Calculated properties

crystal & symmetry & case & method & remark & result \\
\hline
non-crystalline Al$_{2}$O$_{3}$ with 7.2 surface OH groups per square nanometer & - & reaction O-H* + SiH2Cl2 → O-SiH2Cl* + HCl, surface cell area 1.11 nm² & r2SCAN+rVV10 & this method missed its lab check on barriers; includes a surface proton's move; one patch of a glass that a learned potential made; other bonds change too; the saddle covers only part of the step; the slab has a lower form & activation energy E$_{a}$ referenced to the adsorbed state 0.19 eV \\
underdense amorphous InGaZnO$_{4}$ of density 4.75 g/cm³ & - & In atom (bonded to 5 O; to 6 O without the defect; 2.52 Å from the defect) at an O vacancy (charge +2; the missing O was bonded to 2 In and 1 Zn; nearest metals In at 2.5 Å, Zn at 2.6 Å, In at 2.7 Å, Ga at 3.3 Å and Ga at 3.6 Å) & HSE06 on r2SCAN geometries & such values missed their lab check, which had only other elements; a learned potential made the glass; the structure isn't a minimum in HSE06; includes a lasting rearrangement of the glass & ¹¹⁵In quadrupolar coupling constant C_Q -132 MHz \\
supported W_2 cluster on θ-TaN(0001) terminated by a complete NH layer at the next N positions & - & most stable configuration found, no reaction with the surface & DFT (PBEsol) & the same calculation in r2SCAN+rVV10 missed its lab check; rests on an intact structure that is metastable against reacting with the surface; an idealized termination & average adatom–adatom binding energy per atom of the cluster, isolated-adatom reference (positive = attractive) 0.33 eV; detachment energy of one atom to an isolated adatom 0.66 eV; E$_{form}$ per atom (vs. bulk metal) 3.73 eV; E$_{bind}$ per atom, free-atom reference (positive = stable) 5.42 eV \\
N in place of O at the 180° domain wall on (010) in polar orthorhombic (Pca21) Hf0.5Zr0.5O2 & - & with the tetragonal pattern reversed and the polar layers in register, which is locally Pbca, cations ordered in planes that alternate along c, at +1% biaxial strain across the polar axis, charge -1, defect at (0.25, 0.25, 0.25) of the non-polar parent's cell, 4-fold O site, one defect per 53 Å² of wall, wall moving with oxygen crossing the cation plane & PBEsol on r2SCAN+rVV10 geometries & not checked against measurements & DW migration barrier, defect-free, same wall area 0.762 eV \\
N$_{2}$H$_{4}$ on Ni(111) & - & - & optB88-vdW//rev-vdW-DF2 & the same calculation in rev-vdW-DF2 missed its lab check & E$_{ad}$ (negative = bound) -1.28 eV; formation energy (reference species: NH$_{3}$(g), H$_{2}$(g)) 0.61 eV \\
4-formula-unit perovskite SrTiO$_{3}$ cell containing 1 In and 1 Ta in place of Ti atoms & - & minimum-energy configuration among those sampled, fully optimized, P1 symmetry, a ≤ b ≤ c in pseudocubic notation, monodomain, clamped-cell response at 0 K & r2SCAN+rVV10 with PBEsol's Born charges and ε∞ & this method missed its lab check; the cell is polar, so this may be a frozen ferroelectric's response; omits the quantum motion that keeps real SrTiO3 non-polar & average static dielectric constant 67.7; zero-frequency relative permittivity along a 57.4; static dielectric constant along b 68.8; static permittivity ε$_{c}$ 76.7 \\
W (110), bare & - & reaction W(CO)6 → W(CO)5* + CO*, surface cell area 1.13 nm² & r2SCAN+rVV10 & other bonds change too & transition-state Bader charge of the reacting C atom -0.06 e \\
the aqueous equilibrium [Fe(H2O)6]³⁺ + C2H4NO2⁻ ⇌ [Fe(C2H4NO2)(H2O)4]²⁺ + 2 H2O & - & ligand, in any protonation state: acetohydroxamate & ωB97M-V/SMD//B3LYP-D4 with no outer waters & this method missed its lab check; the method's mean absolute error on like measurements is 8.1 log units & log10 of the association constant at 25 °C 30.1; standard Gibbs free energy of reaction at 25 °C -171.9 kJ mol⁻¹ \\
gas-phase reaction [MgEt2]2 → 2 MgEt2 & - & - & PBE0-D3(BJ) & not checked against measurements & dissociation enthalpy ΔH at 298 K 118.5 kJ mol⁻¹; ΔS(298 K, 1 bar) for the reaction 181 J/(mol K) \\
an O vacancy with 2 N in place of 2 O beside it near the interface of amorphous Al2O3 on amorphous InGaZnO4 & - & 5.1 Å into the amorphous Al2O3 from interface 1 & HISS & one site in one model; includes a wider rearrangement of the stack; the same calculation in HSE06 missed its lab check & (+3/+2) charge transition level above the a-InGaZnO$_{4}$ VBM 2.44 eV \\
O-deficient site (V_O) with added S close to the a-Al$_{2}$O$_{3}$/a-InGa$_{3}$Zn$_{2}$O$_{8}$ interface & - & 0.3 Å deep in a-InGa$_{3}$Zn$_{2}$O$_{8}$, measured from interface 1 & TASK & one site in one model; a metastable level in HSE06; includes a wider rearrangement of the stack; the same calculation in HSE06 missed its lab check & (+2/+1) charge transition level above the a-InGa$_{3}$Zn$_{2}$O$_{8}$ VBM 1.13 eV \\
wurtzite gallium(III) nitride & P6$_{3}$mc & P$_\text{Ga}$, charge +2, atom: Ga with 4 N at 1.92 to 2.07 Å, 3.2 Å from the defect & PBEsol ΔSCF on r2SCAN geometries & such values missed their lab check, which had only other elements & Ga 2p core-level shift relative to the perfect crystal 0.98 eV \\
gaseous B(NCO)2 & - & name: bis(isocyanato)boron & ωB97M-V//ωB97X-D3(BJ) & not checked against measurements & adiabatic electron affinity EA_ad 1.27 eV \\
bare, unpassivated (110) RuAl & - & N atom (bonded to 2 C and Ti; N-C 1.45 Å, N-Ti 1.99 Å) of intact adsorbed Ti(NMe2)4, surface concentration Γ = 1.00 nm⁻² & PBEsol ΔSCF on r2SCAN+rVV10 geometries & not checked against measurements; the hole is probably overscreened in this small cell; a charge-transfer final state, so the main line may lie higher & XPS chemical shift of N 1s relative to nitrogen bonded to 2 C and Ti in gaseous tetrakis(dimethylamido)titanium, corrected by adding the adsorbate-free substrate's work function -0.35 eV \\
gaseous Rh(EtCp)(C2H4) & - & name: (ethylcyclopentadienyl)(ethylene)rhodium & ωB97X-D3(BJ) & - & q$_{Hirshfeld}$(Rh) 0.30 e; net charge on the EtCp moiety from Hirshfeld population analysis -0.08 e; ethylene ligand charge (Hirshfeld) -0.22 e \\
α-cristobalite SiO$_{2}$(101) with 4.9 Q³ silanols/nm² & - & Hf atom (in Br2HHfO; bonded to O and 2 Br, and to 2 O of the surface) of the adsorbed product of the step O-HfBr3* + H2O → O-HfBr2(OH)* + HBr (earlier: HfBr4 binds at O-H and loses Br as HBr), surface concentration Γ = 0.61 nm⁻² & r2SCAN on r2SCAN+rVV10 geometries & the product may have lower forms & ground-state Bader charge of Hf 2.46 e; net Bader charge of the core-ionized hafnium atom, core-hole charge included 2.50 e; Bader electrons gained by the adsorbate upon core-hole creation (overestimates the charge transfer) 0.27 \\
a Si dangling bond (backed by two Si and one O) near the interface of HfO2/SiO2 on Si(001) & - & 0.5 Å into the Si from interface 4, the lower (001) face of Si against SiO2, total charge 0, reaction: Si-H + H2S → Si-SH + H2 & r2SCAN + transition-state theory with a kT/h prefactor & one path at one site in one model; the products have a lower arrangement; not checked against measurements & log10 k_−1 (k_−1 in s⁻¹, reverse step, ZPE-corrected) at 125 °C 0.4; log10 k_−1 (k_−1 in s⁻¹, reverse step, ZPE-corrected) at 400 °C 5.7 \\
H$_{2}$PO$_{4}$⁻ attack on a Si(OSiH$_{3}$)F$_{2}$-OSiH$_{3}$ cluster representing SiO$_{2}$ with Si–O bond rupture in aqueous medium & - & plus 3 explicit H2O, etchant conc. 1 M, proceeding associatively & PBE0-D3(BJ)/SMD//B3LYP-D4 & this method missed its lab check & Gibbs free energy of activation ΔG‡ at 25 °C for the greatest climb from the reactants or any previously reached minimum 46.5 kJ mol⁻¹; log10 of the Eyring rate constant per bond (s⁻¹) at 25 °C and 1 M etchant 4.6 \\
CH$_{2}$ adsorbed on the Mo/N-terminated (001) surface of β-Mo$_{2}$N & - & - & rev-vdW-DF2 & this method missed its lab check & formation energy (reference species: CH$_{4}$(g), H$_{2}$(g)) 0.44 eV \\
CH$_{3}$O on EtCp-precovered Ru(0001) (1.9 EtCp/nm²) & - & supercell area of 1.59 nm² & RPBE//rev-vdW-DF2 & the same calculation in rev-vdW-DF2 missed its lab check on clean surfaces; the clean surface's cell may differ in width & weakening of adsorption relative to the clean surface (positive if weaker) 0.30 eV \\
Zr$_{4}$Al$_{3}$ & P6/mmm & Cl$_\text{i}$ & RPBE & not checked against measurements; a host atom left its site as it relaxed & relative formation energy of Cl (most stable site = 0) under extreme Zr-rich conditions, at which a native defect forms at no energy cost 1.56 eV; relative formation energy of Cl (most stable site = 0) under extreme Al-rich conditions, at which a native defect forms at no energy cost 1.12 eV; ΔE$_{f}$ relative to the most stable Cl site (midpoint chemical potentials) 0.76 eV \\
amorphous In-Ga-Zn oxide (In:Ga:Zn = 4:1:1) & - & H atom (of a hydroxyl; nearest O at 0.993 and 1.77 Å; its O has Ga at 2.00 Å (which has 6 O), In at 2.18 Å (6 O), In at 2.51 Å (6 O)) at interstitial H (charge +1; as a hydroxyl; nearest metals Ga at 2.4 Å, In at 2.6 Å, In at 2.6 Å, In at 2.9 Å and Ga at 3.2 Å) & r2SCAN meta-GGA & such values missed their lab check, which had only other elements; a learned potential made the glass & C_Q(²H) 0.210 MHz; asymmetry η$_{Q}$ of the quadrupole coupling tensor 0.04 \\
wurtzite-type GaN with gadolinium substituted on 16.7% of the cation sites & - & -3% biaxially strained (0001) film, disorder represented by a single Ga$_{40}$Gd$_{8}$N$_{48}$ SQS, concerted polarization flip through the flat-layered hexagonal structure & HSE06 on r2SCAN+rVV10 geometries & not checked against measurements & polarization reversal barrier 521.7 meV per formula unit \\
bixbyite indium(III) oxide & Ia$\bar{3}$ & Al$_\text{In}$, on In bonded to 6 O at 2.18 Å on average, magnetization 1 μB per cell at charge +1 and 0 μB per cell at charge 0, not the lowest-energy form at charge +1 & HISS & such barriers missed their lab check, and real ones can be far lower & classical electron-capture energy barrier from the crossing of the configuration-coordinate curves, initial charge +1 0.26 eV \\